Simulation summary

| compound | space group | system | functional | result | experimental value |
|---|---|---|---|---|---|
| cubic Os2Y (111) | Fd-3m | - | r2SCAN | surface energy per unit area 2.13 J/m2 | - |
| monoclinic barium orthoborate | C2/c | - | r2SCAN | atomic volume 16.3 Å^3/atom | - |
| Li4CuCl5 | P2/m | - | r2SCAN | density 2.57 g/cc; E_coh 3.42 eV atom⁻¹ | - |
| rhombohedral Mo3Se4 | R-3 | - | r2SCAN | density 6.45 g/cc; E_hull (compound itself excluded from the hull) 38 meV per atom; E_coh 4.46 eV atom⁻¹; total DOS at the Fermi energy 0.50 per eV per atom | density 6.8 g/cm³ (X-ray density from lattice parameters) |
| rhombohedral SrBaF4 | R-3m | - | vdW-DF3-opt2 | total magnetic moment per atom 0.00 μB/atom | - |
| TiOCl2 | Imm2 | - | r2SCAN+rVV10 | enthalpy of formation -2.36 eV atom⁻¹ | - |
| orthorhombic CrCs2Se2 | Ibam | u: 6.3, double counting: following, kelvin: 600 | PBEsol+DMFT at 600 K with U = 6.3 eV, paramagnetic | DMFT spectral gap in the paramagnetic state 0.0 eV; maximum single-axis long-lived local moment of the paramagnetic phase from DMFT 4.0 μ_B; largest unscreened (instantaneous) local moment along one axis within DMFT 4.12 μ_B | - |
| Ca4Bi2Se2S5 | R-3m | - | r2SCAN | atomic volume 25.6 Å^3/atom | - |